Calculated properties

the (110) wurtzstannite Cu2HgGeS4 surface (terminated by HgS over CuS) was studied in DFT-r2SCAN, where its out-of-plane displacement of outer mercury atoms (positive away from the slab centre) equals -0.47 angstrom and its out-of-plane displacement of outer sulfur atoms (positive away from the slab centre) equals 0.04 angstrom.